Computed values

Within HSE06, ordered Mo0.25W0.75O3 (Pm, no. 6) (+1.6% biaxial strain parallel to (001)) (remark: doubtful: two programs disagree under PBEsol) is found to have a shortest W nearest-neighbour distance of 1.733 angstrom and a longest W–neighbour distance in the first coordination sphere of 2.256 angstrom.